DFT results

| formula | space group | case | theory | remark | result |
|---|---|---|---|---|---|
| amorphous Al2O3 surface with 7.2 OH nm⁻² | - | etch step *Al + *OH + HI(g) → *Al-I + H2O(g) (HI turning OH into H2O), 1.11 nm² supercell | ωB97M-V//r2SCAN+rVV10 | not checked against measurements; a higher saddle may lie on the way; a lower path may exist; one patch of a glass that a learned potential made; other bonds change too; the saddle covers only a later part of the step; the surface is metastable, as it has a lower form | activation barrier (from the start of the path) 0.03 eV; transition-state energy (relative to the separated reactants) -0.67 eV |
| Ga2O3 in the amorphous state | - | O atom (bonded to 3 Ga; 2.70 Å from the defect) at an O vacancy with one H 2.9 Å away (charge -1; as H on metal; the missing O was bonded to 3 Ga; the metals nearest to the vacant site are Ga at 1.3 Å, Ga at 1.6 Å, Ga at 2.6 Å, Ga at 3.5 Å and Ga at 3.5 Å) | r2SCAN meta-GGA | not checked against measurements; a learned potential made the glass; metals trap two of the electrons; without the cell's charged background, about 0.2 eV higher per unit of positive charge; with the core hole its sign may differ | initial-state O 1s binding-energy shift (relative to its element's mean in the defect-free film) 0.10 eV; initial-state O 1s binding-energy shift (relative to the same atom without the defect) -0.02 eV |
| β-Si3N4 (0001) facet functionalized with NH2 at 6.0/nm² and NH at 6.0/nm² | - | surface N atom (bonded to H and Si, and to V of the adsorbate; donating an H bond to N; level with the adsorbate-free surface's top heavy atom) beside the adsorbed product of the step N-H* + VO(OiPr)3 → N-VO(OiPr)2* + iPrOH, surface concentration Γ = 0.67 nm⁻² | r2SCAN ΔSCF on r2SCAN+rVV10 geometries | its lab check passed, but had no case like this; the product may have lower forms | core-level N 1s binding energy (from the vacuum level of the adsorbate-free surface, calibrated to one measured line) 401.01 eV; core-level N 1s binding-energy shift (relative to the substrate's own line) 0.59 eV; initial-state part of the N 1s shift (relative to the substrate's own line) 0.75 eV; final-state (screening) part of the N 1s shift (relative to the substrate's own line) -0.16 eV |
| reaction Rh(EtCp)(cod)* + O* → Rh(EtCp)* + cyclo[CH(O)CH2CH2CHCHCH2CH2CH]* on Rh(211) precovered with 7.9 O per nm² | - | 1.78 nm² cell, cod: 1,5-cyclooctadiene | rev-vdW-DF2 | this method missed its lab check on clean surfaces' barriers; the barrier may be too high, as the path starts above the reactants' lowest state; the layer rearranges into a higher form than its reference, and a lower one may exist; the clean surface was searched harder than the layer; only an estimate, as no saddle converged; it binds differently on the clean surface; the clean surface's cell may differ in width; the clean surface's value is doubtful | energy of the transition state less that on the clean surface, both relative to the gas 2.72 eV |
| reaction Hf(cyclo[CCHCHCHCH])CpCl* → Hf(cyclo[CCHCHCHCH])(Cp)* + Cl* on Hf/N-terminated HfN(100) | - | - | optB88-vdW//rev-vdW-DF2 | the same calculation in rev-vdW-DF2 missed its lab check | activation barrier from the adsorbed reactant 0.97 eV |
| Si4O5N2 on (001)-oriented Si | - | Si atom (bonded to 1 O at 1.68 Å and 3 Si at 2.33 to 2.44 Å; bonded to the added O; 0.9 Å into the Si from the interface) at a Si dangling bond (backed by three Si, a model of the Pb1 centre) with added O (charge +1; 0.5 Å into the Si from the interface) in a stack | r2SCAN ΔSCF on HSE06 geometries | atoms' shifts narrowly missed their lab check; one small model of the interface; the frozen core made Si's shifts 12% too large in test molecules | core-level Si 2p binding-energy shift (relative to the same atom without the defect) 1.54 eV |
| Ge | Fd-3m, cubic | bismuth impurity on a germanium site at a pure-edge Lomer dislocation, Burgers vector 1/2⟨110⟩, line along ⟨110⟩, glide plane (001), core structure: 5/7 ring, one defect per 16.1 Å of line | HSE06 on r2SCAN geometries | not checked against measurements; an electronic state is unsure; the crystal between the cell's cores is strongly sheared | most stable charge state (at the core, Fermi level 12% of the way up the gap) 1 e; most stable charge state (in the bulk, Fermi level 12% of the way up the gap) 1 e |
| Ti2CN | I4_1/amd, tetragonal | vacancy-assisted Be migration, alloy with ordered site occupancy, diffusing atom at a Ti lattice site, forming a pair with a missing Ti atom | r2SCAN meta-GGA | - | Bader charge of Be (at the transition state) 1.69 e; magnetic moment of Be (at the transition state) 0 μB; relaxation volume (at the transition state) 1.9 Å³; shortest Be-N distance (at the transition state) 1.70 Å; shortest Be-C distance (at the transition state) 1.86 Å |
| the reaction Al(CH3)2Cl* → Al(CH3)2* + Cl* on Al/Ni-terminated NiAl(110) precovered with 22.4 Ni per nm² | - | 0.94 nm² cell | harmonic transition-state theory on optB88-vdW//rev-vdW-DF2 | the same calculation in rev-vdW-DF2 missed its lab check on clean surfaces' barriers; the surface itself rearranges; the program warned about an electronic state; the layer rearranges into a higher form than its reference, and a lower one may exist | log10 of the forward rate constant in s⁻¹ (200 °C) 7.8; log10 of the forward rate constant in s⁻¹ (300 °C) 8.7; log10 of the forward rate constant in s⁻¹ (400 °C) 9.4 |
| a-Ga-Zn-O (cation ratio Ga:Zn = 1:1) | - | Zn atom (neighbours O at 1.98, 1.98, 2.00, 2.15 and 2.25 Å; nearest metal Zn at 2.77 Å), defect-free quenched configuration #4 | LAK ΔSCF on r2SCAN geometries | not checked against measurements; a learned potential made the glass | core-level Zn 2p binding-energy shift (relative to its element's mean in the defect-free film) -0.22 eV |
| NiSi2 | Fm-3m | fluorite-type structure, in tension along [100], other stresses relaxed | r2SCAN meta-GGA | past the first instability in r2SCAN | shortest Si-Si distance (among the unstrained crystal's neighbours, at the highest stress) 2.4 Å; longest Si-Si distance (among the unstrained crystal's neighbours, at the highest stress) 4.37 Å; shortest Ni-Si distance (among the unstrained crystal's neighbours, at the highest stress) 2.77 Å; longest Ni-Si distance (among the unstrained crystal's neighbours, at the highest stress) 2.77 Å |
| quartz (SiO2) | P3_221, trigonal | B–P defect pair (B_{Si}–P_{Si}), overall spin moment 0 μB when the defect charge is 0, 1 μB when it is -1, metastable arrangement when it is 0 | HISS | one charge is never the lowest (negative U); from an extrapolated curve; such barriers missed their lab check, and real ones can be far lower | classical capture barrier from the configuration-coordinate curves (electron capture at charge 0) 0.88 eV; Marcus capture barrier (electron capture at charge 0) 0.79 eV; Marcus capture barrier (hole capture at charge -1) 1.06 eV |
| 2H-AlN | - | Hf–Zr defect pair (Hf_{Al}–Zr_{Al}), charge +1, spin 1/2, about C1 symmetry, nucleus: Al with 4 N at 1.86 to 1.90 Å, 3.15 Å from the atom with the most spin | DD-PBE0 on HSE06 geometries | - | quadrupole coupling eQVzz/h of ²⁷Al -4.00 MHz; net spin on the atom (in its Voronoi cell) 0.004 electrons |
| reaction Al(CH3CH(CH2)CH3)(Me-amd)* → Al(CH3CH(CH2)CH3)* + Me-amd* on Al/Cu-terminated η2-CuAl(001) (axes b < c < a) | - | Me-amd: N,N'-dimethylacetamidinate | harmonic transition-state theory on RPBE//rev-vdW-DF2 | a much lower path may exist | log10 of the forward rate constant in s⁻¹ (200 °C) 5.1; log10 of the forward rate constant in s⁻¹ (300 °C) 6.7; log10 of the forward rate constant in s⁻¹ (400 °C) 7.8; log10 of the backward rate constant in s⁻¹ (300 °C, per site at unit coverages) 3.9 |
| amorphous In-Ga oxide (In:Ga = 1:5) | - | O atom (bonded to 3 Ga; 2.92 Å from the defect) at an O vacancy (charge 0; the missing O was bonded to 1 In and 2 Ga; nearest metals Ga at 1.6 Å, Ga at 2.1 Å, In at 2.2 Å, Ga at 3.0 Å and Ga at 3.3 Å) | LAK on r2SCAN geometries | such values missed their lab check; a learned potential made the glass | quadrupole coupling C_Q of ¹⁷O 4.50 MHz |
| loss of one H atom from adsorbed CH3CH2OH to the Ir(111) surface, leaving CH3CHOH* and H*, at a chlorine precoverage of 7.8 atoms per nm² | - | supercell area of 1.03 nm² | optB88-vdW//rev-vdW-DF2 | the same calculation in rev-vdW-DF2 missed its lab check on clean surfaces' barriers; the layer rearranges into a higher form than its reference, and a lower one may exist; the search may have missed a lower arrangement of the layer; the barrier may be too low, as DFT didn't follow the whole path | activation barrier from the adsorbed reactant 1.07 eV |